α-quartz SiO2, sodium at an interstitial site (Na_i), charge 0, spin 1/2, about C1 symmetry, nucleus: O with 2 Si at 1.60 to 1.61 Å, 3.73 Å from the atom with the most spin
functional: PBEsol on HSE06 geometries
remark: this charge is never the stable one
isotropic ¹⁷O HFCC: -14.1 MHz
anisotropic ¹⁷O hyperfine coupling constant b (A∥ = a + 2b): -0.83 MHz
CQ(¹⁷O): -5.25 MHz
spin density integrated over the atom's Voronoi cell: 0.028 electrons

monoclinic HfO2 (P2_1/c), oxygen–oxygen complex (O_i–O_i), charge +1, spin 1/2, about C1 symmetry, nucleus: O with 1 O at 1.37 Å and 3 Hf at 2.18 to 2.35 Å, 1.37 Å from the atom with the most spin
functional: r2SCAN on HSE06 geometries
remark: in a test radical the isotropic part was over 25% off the all-electron value
isotropic ¹⁷O HFCC: -22.0 MHz
anisotropic ¹⁷O hyperfine coupling constant b (A∥ = a + 2b): -26.3 MHz